Calculated properties

Crystal	System	Theory	Result
second intermediate in the aqueous cleavage of the Si-N bond of Si(CH3)(OH)2-NHSiH3 (a cluster model of SiCN) by F⁻	3 further explicit waters, etchant at 1 mol/L, associative path; at this point: adduct	ωB97M-V/SMD//B3LYP-D4	Wiberg bond order between the central Si and the leaving N 0.34; q_IAO(central Si) 1.80 e; IAO charge q(N) of the leaving atom -0.96 e; Wiberg bond index (WBI) for the new Si-F bond 0.49
fifth transition state in the aqueous cleavage of the Si-N bond of Si(NH2)2-NH in the ring Si(NH2)2NH(SiH2NH) (a cluster model of silicon nitride) by acid hydrolysis with H3O⁺	3 further explicit waters, etchant at 1 mol/L, associative path; at this point: Si-N breaks	ωB97M-V/SMD//B3LYP-D4	Wiberg bond order between the central Si and the leaving N 0.21; q_IAO(central Si) 1.77 e; IAO charge q(N) of the leaving atom -0.99 e
first transition state in the aqueous cleavage of the Si-N bond of Si(NHSiH3)3-NH2 (a cluster model of silicon nitride) by water (helped by ethylenediamine)	3 further explicit waters, etchant at 1 mol/L, associative path; at this point: Si-O forms and H transfer	ωB97M-V/SMD//B3LYP-D4	Wiberg bond order between the central Si and the leaving N 0.74; q_IAO(central Si) 1.68 e; IAO charge q(N) of the leaving atom -0.99 e; forming-bond Si–O Wiberg index 0.41
first intermediate in the aqueous cleavage of the Si-N bond of SiH2(NH2)-NHSiH3 (a cluster model of hydrogen-rich nitride or polysilazane) by HF	3 further explicit waters, etchant at 1 mol/L, associative path; at this point: adduct	ωB97M-V/SMD//B3LYP-D4	Wiberg bond order between the central Si and the leaving N 0.75; q_IAO(central Si) 1.31 e; IAO charge q(N) of the leaving atom -1.17 e; Wiberg bond index (WBI) for the new Si-F bond 0.46
third intermediate in the aqueous cleavage of the Si-N bond of Si(NH2)F2-NH2 (a cluster model of silicon nitride) by HF2⁻	3 further explicit waters, etchant at 1 mol/L, associative path; at this point: adduct	ωB97M-V/SMD//B3LYP-D4	Wiberg bond order between the central Si and the leaving N 0.41; q_IAO(central Si) 1.94 e; IAO charge q(N) of the leaving atom -0.76 e
third intermediate in the aqueous cleavage of the Si-N bond of Si(NHSiH3)F2-NHSiH3 (a cluster model of silicon nitride) by F⁻	3 further explicit waters, etchant at 1 mol/L, associative path; at this point: adduct	ωB97M-V/SMD//B3LYP-D4	Wiberg bond order between the central Si and the leaving N 0.36; q_IAO(central Si) 1.88 e; IAO charge q(N) of the leaving atom -0.93 e; Wiberg bond index (WBI) for the new Si-O bond 0.56
second intermediate in the aqueous cleavage of the Si-N bond of Si(NH2)F2-N(SiH3)2 (a cluster model of silicon nitride) by acid hydrolysis with H3O⁺	3 further explicit waters, etchant at 1 mol/L, associative path; at this point: adduct	ωB97M-V/SMD//B3LYP-D4	Wiberg bond order between the central Si and the leaving N 0.78; q_IAO(central Si) 1.91 e; IAO charge q(N) of the leaving atom -1.32 e; Wiberg bond index (WBI) for the new Si-O bond 0.69
third intermediate in the aqueous cleavage of the Si-N bond of Si(NH2)3-NHSiH3 (a cluster model of silicon nitride) by OH⁻ with N(CH3)4⁺	3 further explicit waters, etchant at 1 mol/L, its parts already together, associative path; at this point: adduct	ωB97M-V/SMD//B3LYP-D4	Wiberg bond order between the central Si and the leaving N 0.45; q_IAO(central Si) 1.70 e; IAO charge q(N) of the leaving atom -0.97 e; Wiberg bond index (WBI) for the new Si-O bond 0.70
the third intermediate in the aqueous cleavage of the Si-N bond of Si(NH2)3-NHSi(CH3)3 (a cluster model of SiCN) by HF with H3O⁺	3 further explicit waters, etchant at 1 mol/L, its parts already together, associative path; at this point: adduct	ωB97M-V/SMD//B3LYP-D4	Wiberg bond order between the central Si and the leaving N 0.67; q_IAO(central Si) 1.77 e; IAO charge q(N) of the leaving atom -1.14 e
third transition state in the aqueous cleavage of the Si-N bond of Si(NH2)2F-NH2 (a cluster model of silicon nitride) by F⁻	3 further explicit waters, etchant at 1 mol/L, associative path; at this point: Si-F forms	ωB97M-V/SMD//B3LYP-D4	Wiberg bond order between the central Si and the leaving N 0.40; q_IAO(central Si) 1.80 e; IAO charge q(N) of the leaving atom -0.76 e; forming-bond Si–F Wiberg index 0.19
first transition state in the aqueous cleavage of the Si-N bond of Si(NH2)2F-NHSiH3 (a cluster model of silicon nitride) by two HF	3 further explicit waters, etchant at 1 mol/L, its parts already together, associative path; at this point: Si-F forms and H transfer	ωB97M-V/SMD//B3LYP-D4	Wiberg bond order between the central Si and the leaving N 0.82; q_IAO(central Si) 1.89 e; IAO charge q(N) of the leaving atom -1.20 e; forming-bond Si–F Wiberg index 0.08
the third transition state in the aqueous cleavage of the Si-N bond of Si(OH)3-NHSiH3 (a cluster model of silicon nitride) by water (helped by H2PO4⁻)	3 further explicit waters, etchant at 1 mol/L, associative path; at this point: Si-N breaks	ωB97M-V/SMD//B3LYP-D4	Wiberg bond order between the central Si and the leaving N 0.19; q_IAO(central Si) 1.89 e; IAO charge q(N) of the leaving atom -0.98 e